Computed values

According to DFT (r2SCAN), a (10-10) slab of Sc-Ti-In compound ScTi3In3 in P6_3/m (14.2 Å film) has a DOS within ~0.2 eV of EF of 1.072 states/eV per atom. According to v2-sregTM, a (101) slab of Ca-Sc-Ga compound CaSc4Ga5 in P4/mmm (9.9 Å film) has a DOS within ~0.2 eV of EF of 0.642 states/eV per atom. According to GAM, the Ca-Ag-Zn-Ga compound Ca4Ag2ZnGa in R-3m has a DOS within ~0.2 eV of EF of 0.586 states/eV per atom. At the hybrid DFT (HSE06) level, a (10-11) slab of Sn4SbP2 in R-3m (10.5 Å film) shows a DOS within ~0.2 eV of EF of 0.301 states/eV per atom. At the vdW-DF2 level, the (10-10) surface of BaCa3Pd in P63/mmc (14.1 Å film) shows a DOS within ~0.2 eV of EF of 0.940 states/eV per atom. At the hybrid DFT (HSE06) level, a (110) slab of rock-salt ScSe (21.0 Å film) shows a DOS within ~0.2 eV of EF of 0.491 states/eV per atom. According to DFT (r2SCAN), a (100) slab of Ag-Cu compound Ag7Cu2 in C2/m (13.0 Å film) has a DOS within ~0.2 eV of EF of 0.287 states/eV per atom. According to r²SCAN+SOC, a (001) slab of rock-salt ThN in Fm-3m (15.4 Å film) has a DOS within ~0.2 eV of EF of 0.440 states/eV per atom. At the rVV10 level, a (100) thin film of Au-In-Sn compound Au2InSn (about 8 Å thick ({11-20} on the underlying hexagonal axes), with Bi for the outermost In) shows a DOS within ~0.2 eV of EF of 0.403 states/eV per atom. According to hybrid DFT (HSE06), the zirconium copper silicide ZrCu2Si2 in I4/mmm has a DOS within ~0.2 eV of EF of 0.206 states/eV per atom. According to rSCAN, a (0001) slab of hcp Hf in P6_3/mmc (12.5 Å film) has a DOS within ~0.2 eV of EF of 1.082 states/eV per atom. At the SOGGA level, a (110) film of WNi2 (about 11 Å thick ({111} on the underlying cubic axes)) shows a DOS within ~0.2 eV of EF of 0.729 states/eV per atom.